Calculated properties

[r²SCAN+rVV10] rock-salt GaN doped with 8.33 at.% Lu (cation basis), stress-free, one quasi-random Ga44Lu4N48 cell: average effective coordination number of Ga = 5.9, mean Ga bond length = 2.115 Å, average effective coordination number of Lu = 6.0, mean Lu bond length = 2.253 Å, average effective coordination number of N = 5.9, mean N bond length = 2.124 Å
[r²SCAN+rVV10] ZB Ga0.75Sc0.25N containing 8.33% gadolinium (cation basis), stress-free, one quasi-random Ga32Sc12Gd4N48 cell: average effective coordination number of Ga = 4.0, mean Ga bond length = 1.967 Å, average effective coordination number of Sc = 4.0, mean Sc bond length = 2.075 Å, average effective coordination number of Gd = 4.0, mean Gd bond length = 2.237 Å